First-principles data

When Ba4Zn3CdO4S4 in Cm, monoclinic is calculated with r2SCAN (remark: doubtful: it includes the strain energy of another functional's geometry), the alloy formation enthalpy from the P63mc parent compounds BaCdOS and BaZnOS is 1.586 meV/atom.